## La2Cu2O5(1 0 0) slab (#55), film 5.4 angstroms in thickness
HSE06 hybrid DFT results
remark: doubtful: it includes the strain energy of another functional's geometry
E_surf: 1.39 J/m2

## RhCo(1 0 1) slab (#123), film 10.5 angstroms in thickness
DFT-LDA results
remark: doubtful: it includes the strain energy of another functional's geometry
E_surf: 2.54 J/m2

## MgAu5Cu4(1 0 1) slab (#123), film 12.4 angstroms in thickness
PET-OMat-S (machine-learned potential) results
E_surf: 1.17 J/m2

## Pd8As2P (C2/m), (100) surface, 13.5 Å film
r2SCAN meta-GGA results
E_surf: 1.13 J/m2

## GaAlNSb(0 1 0) slab (#9), film 3.7 angstroms in thickness
optB88-vdW results
remark: doubtful: it includes the strain energy of another functional's geometry
E_surf: 0.30 J/m2

## CaPb4S5 (Immm), (001) surface, 10.4 Å film
DFT-LDA results
remark: doubtful: it includes the strain energy of another functional's geometry
E_surf: 0.72 J/m2

## IrPd8 (I4/mmm), (001) surface, 7.7 Å film
DFT (PBEsol) results
E_surf: 2.00 J/m2

## Pb4AsI5 (C2/m), (010) surface, 8.9 Å film
HSE06 hybrid DFT results
E_surf: 0.16 J/m2

## Zr4PtCu(1 1 0) slab (#123), film 4.6 angstroms in thickness
MACE-MPA-0 (machine-learned potential) results
E_surf: 1.48 J/m2

## MgRh2Zn2(1 0 0) slab (#127), film 10.3 angstroms in thickness
PET-OMat-S (machine-learned potential) results
E_surf: 1.43 J/m2

## D024 ZrPd3(0001) slab (#194), film 11.5 angstroms in thickness
PET-OMat-S (machine-learned potential) results
E_surf: 1.52 J/m2

## Mn2VS4(0 0 1) slab (#12), film 10.4 angstroms in thickness
HSE06 hybrid DFT results
remark: doubtful: it includes the strain energy of another functional's geometry
E_surf: 1.05 J/m2

## ZnInGeAs3(0 1 0) slab (#8), film 4.1 angstroms in thickness
r2SCAN+D3(BJ)-ATM results
E_surf: 0.59 J/m2

## ordered In0.2Ga0.8Sb(1 0 0) slab (#82), film 14.7 angstroms in thickness
HSE06 hybrid DFT results
E_surf: 0.70 J/m2

## Ti2GaN MAX phase(10-10) slab, film 10.3 angstroms in thickness
DFT (PBEsol) results
E_surf: 2.75 J/m2

## PdAuNiSn2(11-20) slab (#156), film 8.7 angstroms in thickness
DFT (PBEsol) results
E_surf: 0.96 J/m2

## V8Ir(1 1 0) slab (#139), film 18.8 angstroms in thickness
HSE06 hybrid DFT results
remark: doubtful: it includes the strain energy of another functional's geometry
E_surf: 3.10 J/m2

## TiBi4(1 0 1) slab (#124), film 8.9 angstroms in thickness
r2SCAN meta-GGA results
remark: doubtful: it includes the strain energy of another functional's geometry
E_surf: 0.47 J/m2

## pyrite-type GeN2(1 1 0) slab, film 6.6 angstroms in thickness
DFT (PBEsol) results
E_surf: 2.45 J/m2

## BaVS3(0 1 0) slab (#36), film 11.4 angstroms in thickness
DFT (PBEsol) results
E_surf: 0.34 J/m2

## Ba5Ga(1 1 0) slab (#123), film 8.8 angstroms in thickness
r2SCAN+SOC results
remark: doubtful: it includes the strain energy of another functional's geometry
E_surf: 0.35 J/m2

## Pt2AgCu4(11-20) slab (#160), film 6.7 angstroms in thickness
r2SCAN meta-GGA results
E_surf: 1.74 J/m2

## Ti3Ni3Ge2Si(10-10) slab (#189), film 16.0 angstroms in thickness
PET-OMat-S (machine-learned potential) results
E_surf: 2.05 J/m2

## C40 TaSi2 (P6422), (11-20) surface, 10.3 Å film
HSEsol results
remark: doubtful: it includes the strain energy of another functional's geometry
E_surf: 2.68 J/m2